Simulation summary

Task: estimate the r2SCAN meta-GGA result for BiTh3N3 (space group C2/m, #12).
Answer: shear modulus G 47 GPa and E-modulus 124 GPa

Q: What does r2SCAN meta-GGA give for Ba2Sc6C3Te6 (space group P-31m, #162)?
A: The shear modulus G is 20 GPa and the E-modulus is 54 GPa.

Task: estimate the r2SCAN meta-GGA result for LiNb3O6 (space group P6_3/mcm, #193).
Answer: shear modulus G 61 GPa and E-modulus 153 GPa

Task: estimate the r²SCAN+U result for KNi2AlO6 (space group Cmcm, #63).
Answer: shear modulus G 40 GPa and E-modulus 102 GPa

Task: estimate the r2SCAN meta-GGA result for Ni9Si2As (space group P4/mmm, #123).
Answer: shear modulus G 105 GPa and E-modulus 274 GPa

Q: What does r2SCAN meta-GGA give for RbAl6Si2F27 (space group P6_3/mmc, #194)?
A: The shear modulus G is 27 GPa and the E-modulus is 62 GPa.

Q: What does r2SCAN meta-GGA give for Hf7O13(TeO3) (space group P1, #1)?
A: The shear modulus G is 94 GPa and the E-modulus is 244 GPa.

Q: What does r2SCAN meta-GGA give for Zr3TeO8 (space group P1, #1)?
A: The shear modulus G is 79 GPa and the E-modulus is 205 GPa.